rutile NiF2 (space group P42/mnm), neutral O interstitial, 24-atom cell by DFT-PBEsol -> maximum change in position of a host atom 1.503 Å
Sn$_{3}$GeS$_{4}$Se$_{4}$ (space group P$\bar{3}$m1, no. 164), neutral interstitial krypton, supercell of 36 atoms by r²SCAN+D3(BJ) (remark: doubtful: a label or description may not fit the structure that was computed) -> maximum change in position of a host atom 0.817 Å
Au, neutral gold self-interstitial, supercell of 27 atoms by DFT-PBEsol -> maximum change in position of a host atom 0.407 Å
ZrSiC$_{2}$ (space group R3m, no. 160), neutral carbon self-interstitial, supercell of 28 atoms by DFT-PBE -> maximum change in position of a host atom 0.543 Å
cubic SrTiO3 (space group Pm-3m), neutral O interstitial, 40-atom cell by DFT-r2SCAN -> maximum change in position of a host atom 0.312 Å
HfZrS$_{3}$Se (space group P3m1, no. 156), neutral sulfur self-interstitial, supercell of 24 atoms by PBE+D3(BJ) -> maximum change in position of a host atom 1.044 Å
K$_{2}$NiO$_{2}$ (space group I4/mmm, no. 139), neutral interstitial copper, biaxially strained by -1% in the (001) plane, cell of 25 atoms by DFT-PBEsol -> maximum change in position of a host atom 0.614 Å
delafossite ScCuO$_{2}$ (space group R$\bar{3}$m, no. 166), neutral copper self-interstitial, supercell of 28 atoms by DFT-PBEsol -> maximum change in position of a host atom 0.403 Å
CdHgSSe (space group P3m1, no. 156), neutral selenium self-interstitial, supercell of 36 atoms by DFT (LDA) -> maximum change in position of a host atom 1.337 Å
Ga$_{3}$AlN$_{4}$ (space group P3m1, no. 156), neutral gallium self-interstitial, supercell of 32 atoms by DFT-PBE -> maximum change in position of a host atom 0.619 Å
Si (space group I4$_{1}$/amd, no. 141), neutral interstitial oxygen, biaxially strained by +1% in the (001) plane, cell of 32 atoms by DFT-PBE -> maximum change in position of a host atom 0.416 Å
NiPS$_{3}$ (space group C2/m, no. 12), neutral interstitial carbon, supercell of 30 atoms by rev-vdW-DF2 -> maximum change in position of a host atom 1.515 Å